DFT results

compound  space group  system  functional  remark  result
rhombohedral ordered Sn0.5Ge1.5O3  R3, No. 146  -  DFT-HSE06  -  mean electron effective mass 1.29 m_e
orthorhombic Ba2O5Ti2  Pmmm, No. 47  -  PBEsol+DMFT  -  largest lasting moment of a d shell in the paramagnet 0.472 μB; largest instantaneous moment of a d shell 1.343 μB; mass enhancement of the quasiparticles 1.877
monoclinic AuV2  C2/m, No. 12  -  mBEEF  -  density of states within about 0.2 eV of the Fermi level 0.994 states/eV per atom
monoclinic C3H5AuClN  P21/m, No. 11  under 8 GPa pressure  rVV10  doubtful: the cell isn't fully relaxed  hole mass (harmonic mean over directions) 1.829 m_e
tetragonal AsCo2Ni9  P4/mmm, No. 123  (001) biaxial strain, ε_∥ = -2.4%, ε_⊥ = 0  DFT-PBEsol  doubtful  energy relative to the unstrained cell 20.59 meV/atom
cubic CsNa2Sb  Fm-3m, No. 225  -  DFT-r2SCAN  -  hole mass (harmonic mean over directions) 0.292 m_e; shear modulus (Hill average) 8.76 GPa; Young's modulus (Hill average) 22.80 GPa; elastic constant C11 40.71 GPa; elastic constant C12 8.38 GPa
orthorhombic Ge4Ni4Ti3  Immm, No. 71  (001) in-plane biaxial strain of +0.5%  DFT-r2SCAN  -  calculated band gap 0.00 eV
AlB2-type B2Nb  P6/mmm, No. 191  -  HSE12s  -  density of states within about 0.2 eV of the Fermi level 0.286 states/eV per atom; mean Fermi velocity 10.03 10⁵ m/s
tetragonal Ir3Re2Zn  P4/mmm, No. 123  -  DFT (LDA)  -  formation energy -0.22 eV/atom
tetragonal AgMnTe4Tl2  I-42m, No. 121  -  PET-OMat-S (machine-learned potential)  -  elastic constant C44 13.29 GPa; Poisson's ratio (Hill average) 0.366; longitudinal speed of sound in a polycrystal 2.564 km/s; transverse speed of sound in a polycrystal 1.180 km/s; elastic Debye temperature 119.4 K
4Hc-Se2Ta  -  +4.5% shear, axes [11-20] and [0001]  r²SCAN+D3(BJ)  -  density of states within about 0.4 eV of the Fermi level 0.636 states/eV per atom; energy relative to the unstrained cell 1.659 meV/atom; shear stress 0.508 GPa
cubic CdRhTe  F-43m, No. 216  -  SevenNet-l3i5 (machine-learned potential)  without LO-TO splitting  highest zone-center phonon frequency 131 cm-1
monoclinic HfInN4Ti2  P2/m, No. 10  -  DFT-PBEsol  -  density of states within about 0.2 eV of the Fermi level 0.464 states/eV per atom
RbBrCl2  R-3m  -  DFT (LDA)  without LO-TO splitting  highest zone-center phonon frequency 279 cm-1
cubic La3RuSn  Pm-3m, No. 221  -  SOGGA  -  formation energy -0.40 eV/atom
WFe2Ni  P4/mmm  -0.8% biaxial strain in the (001) plane  DFT-PBEsol  -  calculated band gap 0.00 eV